Calculated properties

Task: estimate the LAK + Landauer transport result for interstitial carbon at an asymmetric 70° grain boundary in hexagonal close-packed ruthenium, boundary planes (10 -6 -4 1)/(8 -6 -2 -9) (site ranked 49 of 94 from the most stable by a learned potential, 0.99 solute atoms per nm²) (remark: the same calculation in r2SCAN missed its lab check on pure metals' clean boundaries).
Answer: impurity-induced excess boundary resistance (resistance × area) 0.043 fΩ m², area-normalized resistance 0.808 fΩ m², average electron reflection coefficient, incident from the (10 -6 -4 1) grain 53.3 %, average electron reflection coefficient, incident from the (8 -6 -2 -9) grain 58.9 % and Landauer–Büttiker conductance per unit area 0.6940 ×10¹⁵ S/m²

Q: What does r2SCAN give for (10-10) cleavage through a layer of substitutional Mg on Al sites in hexagonal aluminum nitride (P63mc) (wurtzite structure, 1.62 Mg per nm² or 1 per 4 primitive cells of the plane, neutral cell, cut between atomic planes 1.79 Å apart, with Al and N outermost on both sides)?
A: The cohesive stress at a rigid separation of 0.25 Å is 35.6 GPa, the cohesive stress at a rigid separation of 0.45 Å is 41.4 GPa, the cohesive stress at a rigid separation of 0.65 Å is 39.1 GPa, the cohesive stress at a rigid separation of 0.9 Å is 32.1 GPa, the cohesive stress at a rigid separation of 1.4 Å is 17.8 GPa and the cohesive stress at a rigid separation of 2.2 Å is 5.75 GPa.

Task: estimate the rev-vdW-DF2 result for the surface reaction Mo(CO)6(ads) + O(ads) → Mo(CO)5(ads) + CO2(ads) on Mo(111).
Answer: Mo-C separation at the saddle point for the dissociating bond 3.15 Å, dTS(C-O), forming bond 1.60 Å, ν_imag of the transition state (magnitude, slab frozen) 307 cm⁻¹, net atomic Bader charges summed over the adsorbate in the transition state -3.80 e and ZPE correction to Ea,fwd -0.03 eV

Q: What does r2SCAN give for cubic aluminum (Fm-3m) (in biaxial tension in (110), equal strains in the plane, free along its normal)?
A: The E_strain at 0.8% biaxial strain is 1.1 meV per atom, the E_strain at 2% biaxial strain is 6.3 meV per atom, the E_strain at 4% biaxial strain is 23.5 meV per atom, the E_strain at 6% biaxial strain is 50.4 meV per atom, the E_strain at 8% biaxial strain is 85.2 meV per atom and the E_strain at 10% biaxial strain is 126.5 meV per atom.